Task: estimate the MS2 result for a 2D form of IrSF (space group P3m1) (1-layer) (remark: doubtful).
Answer: EA 3.82 eV

Task: estimate the r2SCAN meta-GGA result for Mo2Ta2CN3 (space group P3m1).
Answer: a-axis lattice constant 2.910 angstrom and cell length c 11.53 angstrom

Q: What does r2SCAN+rVV10 give for CdPbOCl2(010) (space group P21/c) (12.0-Å-thick slab)?
A: The ionization energy is 7.10 eV.

Q: What does r2SCAN meta-GGA give for In6Ni3Pd(11-20) (space group P3m1) (4.4-Å-thick slab) (remark: doubtful)?
A: The N(E) within ~0.2 eV of EF is 0.547 states/eV per atom.

Q: What does r2SCAN meta-GGA give for a Gd atom occupying an In lattice site (Gd_In) in zinc-blende indium antimonide (space group F-43m) (1 in every 16 substituted)?
A: The energy of substitution is -0.57 eV.

Task: estimate the r2SCAN+D3(BJ)-ATM result for a neutral Bi-on-Au antisite defect (Bi_Au) in Bi2AuCa (space group P4/nmm) (32-atom host supercell, chemical potentials taken from the elemental phases).
Answer: ΔEf 0.92 eV

Task: estimate the TASK result for SnSrS2(010) (space group Cm) (11.7-Å-thick slab).
Answer: EA 1.31 eV

Task: estimate the r2SCAN+D3(BJ) result for a S atom occupying a F lattice site (S_F) (site 1 of 2) in MoMgF6 (space group C2/m) (1 in every 24 substituted).
Answer: a-axis lattice constant 5.102 angstrom, cell length b 8.348 angstrom, cell length c 5.102 angstrom, average bond length at the dopant site (2 nearest neighbors) 2.282 angstrom and relative change in mean atomic volume 4.425 %

Task: estimate the DFT-LDA result for Li6TaBiO8 (space group Fmm2) (remark: doubtful: it includes the strain energy of another functional's geometry).
Answer: energy relative to the composition-weighted average of Li3BiO4 and Li3TaO4 in their I-43m forms 4.057 meV/atom

Task: estimate the PET-OMAD-S (machine-learned potential) result for Ag2Au3 (space group P4/m).
Answer: elastic stiffness c44 39.00 GPa, Voigt-Reuss-Hill Poisson ratio ν_VRH 0.387, longitudinal wave velocity of the polycrystalline aggregate 3.370 km s⁻¹, transverse elastic wave velocity in the polycrystal 1.445 km s⁻¹ and Debye temperature derived from elastic moduli 189.8 K

Task: estimate the r2SCAN meta-GGA result for Zn substituting for Ir in MnFeIrAl (space group R3m) (1 in 8).
Answer: N(E) within ~0.4 eV of EF 0.635 states/eV per atom and largest local magnetic moment (spin contribution) 3.690 μ_B

Q: What does HISS+SOC give for a neutral S vacancy (next to 4 Hg) in Hg3Zn3S2Se4 (space group P3m1) (48-atom cell)?
A: The calculated largest energy gap near the Fermi level is 1.297 eV and the calculated E_LUMO − E_HOMO is 1.297 eV.

Q: What does GGA-PBEsol give for AlGaS3 (space group R3c)?
A: The hole effective mass (harmonic mean over directions) is 0.602 m0, the VRH shear modulus G is 45.95 GPa, the polycrystalline Young's modulus (Hill) is 119.8 GPa, the elastic stiffness c11 is 173.4 GPa, the elastic stiffness c12 is 78.36 GPa and the elastic stiffness c13 is 59.33 GPa.

Q: What does DFT-LDA give for Al3GaInSb5 (space group Cm)?
A: The conduction-band effective mass is 0.04 m0.

Q: What does GGA-PBEsol give for a neutral Ga vacancy (V_Ga) (site 4 of 4) in Ga3As2Sb (space group R3) (supercell of 24 atoms) (remark: doubtful)?
A: The total spin magnetic moment of the cell is 0.132 μ_B and the largest local magnetic moment (spin contribution) is 0.013 μ_B.

Task: estimate the TM result for a P atom occupying a S lattice site (P_S) in AlCuSSe (space group Cc) (1 in every 10 substituted) (remark: doubtful: it includes the strain energy of another functional's geometry).
Answer: energy of substitution 1.82 eV